DFT results

Formula	Symmetry	System	measured	Theory	Remark	Result
V2GaC	P63/mmc	Y substituting for V, 25% Y	-	DFT-r2SCAN	-	lattice constant a 3.048 Å; lattice constant c 13.54 Å; mean distance from the doped site to its 3 nearest neighbours 2.399 Å; change in volume per atom 15.54 %
SnInSc4C2	No. 187	Nb on the Sc site (Nb_{Sc}) (site 1 of 2), sublattice concentration 1/16	-	DFT-r2SCAN	-	lattice constant a 3.354 Å; lattice constant c 14.89 Å; mean distance from the doped site to its 3 nearest neighbours 2.119 Å; change in volume per atom -1.238 %
Ag3Al	C2/m	-	Ag3Al (Mn type (cP20), P4332): density = 8.7 g/cm³	DFT-r2SCAN	-	lattice constant a 5.744 Å; lattice constant b 5.742 Å; lattice constant c 8.560 Å; density 8.751 g/cm³; mean distance to the nearest neighbour 2.846 Å; β of the conventional cell 109.5 °
CuRh5Sc2B2	No. 127	Fe on the Cu site (Fe_{Cu}), sublattice concentration 1/4	-	DFT-r2SCAN	-	lattice constant a 9.227 Å; lattice constant c 3.049 Å; mean distance from the doped site to its 8 nearest neighbours 2.578 Å; change in volume per atom 0.294 %
ZnMgS2	No. 115	In on the Zn site (In_{Zn}), sublattice concentration 1/8	-	DFT-r2SCAN	-	lattice constant a 3.944 Å; lattice constant c 5.577 Å; mean distance from the doped site to its 4 nearest neighbours 2.659 Å; change in volume per atom 2.821 %
IrCu2	P-3m1	Co substituting for Cu, 1 in 18	-	DFT-r2SCAN	-	lattice constant a 2.645 Å; lattice constant c 6.300 Å; mean distance from the doped site to its 12 nearest neighbours 2.607 Å; change in volume per atom 0.140 %
AsOF	Cc	Ge substituting for As, 1 in 12	-	r2SCAN+rVV10	-	lattice constant a 4.524 Å; lattice constant b 9.242 Å; lattice constant c 4.564 Å; mean distance from the doped site to its 3 nearest neighbours 1.780 Å; change in volume per atom 0.135 %
half-Heusler PtYbSb	-	-	a = 6.47 Å (half-Heusler MgAgAs type, X-ray diffraction)	DFT-r2SCAN	-	lattice constant a 6.572 Å; density 11.47 g/cm³; mean distance to the nearest neighbour 2.846 Å; shortest distance between two atoms 2.846 Å
Bi2RuLiO6	No. 14	-	-	DFT-HSE06	not the ground state	lattice constant a 5.386 Å; lattice constant b 5.947 Å; lattice constant c 9.362 Å
Sc4H11F	Cm	-	-	DFT-r2SCAN	-	lattice constant a 13.85 Å; lattice constant b 3.292 Å; lattice constant c 6.033 Å
FePtNi4	P2/m	-	-	DFT-r2SCAN	-	lattice constant a 3.612 Å; lattice constant b 3.634 Å; lattice constant c 5.639 Å; density 11.51 g/cm³; mean distance to the nearest neighbour 2.500 Å; mean distance from Fe to its 12 nearest neighbours 2.568 Å
Ga3In4P6As	No. 160	Ge on the Ga site (Ge_{Ga}) (site 1 of 3), sublattice concentration 1/9	-	DFT-r2SCAN	-	lattice constant a 4.077 Å; lattice constant c 69.73 Å; mean distance from the doped site to its 4 nearest neighbours 2.482 Å; change in volume per atom 0.718 %